- ZrTiSi<sub>2</sub>O<sub>8</sub> (Cm), Ta at the Ti position (Ta<sub>Ti</sub>), substitution level 1/4: HSE06 (remark: doubtful: it includes the strain energy of another functional's geometry) energy of substitution 1.37 eV
- TiTe<sub>5</sub> (Cmcm), sheet, 1L: r²SCAN density of states within about 0.2 eV of the Fermi energy 0.108 states/eV per atom
- Zr<sub>6</sub>Ti<sub>3</sub>VAg<sub>2</sub> (I4mm): LDA total magnetic moment per atom 0.00 μB per atom
- Tl<sub>2</sub>HgSe<sub>2</sub> (010) (Pbam), slab thickness = 22.8 Å: r²SCAN surface formation energy 0.25 J/m²
- Pd<sub>8</sub>SbTe<sub>2</sub>, (100) film, ~7 Å thick, indexed on the ordered crystal's axes, outermost Te replaced by Se: r²SCAN density of states within about 0.2 eV of the Fermi energy 0.378 states/eV per atom
- LiScNiSi (F-43m): MS2 calculated largest spacing between adjacent energy levels near the Fermi level 0.724 eV, calculated energy of the lowest unoccupied state relative to the highest occupied state 0.724 eV
- Cd<sub>4</sub>ZnSe<sub>2</sub>Te<sub>3</sub> (Imm2), neutral Cd vacancy (V<sub>Cd</sub>) (site 3 of 4), 30-atom simulation cell, with respect to the elemental phases: PET-OMat-S (machine-learned potential) E<sub>f</sub> 2.26 eV
- CrTiZrN<sub>3</sub> (I4mm), B at the N position (B<sub>N</sub>) (next to 4 Cr, 1 Ti and 1 Zr), substitution level 1/15: GGA-PBEsol density of states within about 0.4 eV of the Fermi energy 0.388 states/eV per atom, spin polarization near E<sub>F</sub> 1.48 %, M<sub>tot</sub> per cell 9.681 μB, largest atomic spin magnetic moment 2.114 μB
- Bi<sub>3</sub>Te<sub>4</sub> (R-3m): r2SCAN+D3(BJ) volume per atom 34.5 Å³ per atom
- RhPt4Al5 (P4/m), neutral Al vacancy (8-fold site), 30-atom cell, from the pure elements: GGA-PBEsol E<sub>f</sub> 1.51 eV
- Ta<sub>2</sub>Mo (110) (I4/mmm), slab thickness = 11.3 Å: r2SCAN+SOC WF 4.75 eV
- MnFeAs (P-62m): HISS total magnetic moment per atom 1.97 μB per atom